DFT results

Formula & Symmetry & Theory & E_form [eV/atom] \\
\hline
Rb2Pb2AsP & R3m, #160 & DFT (r2SCAN) & -0.42 \\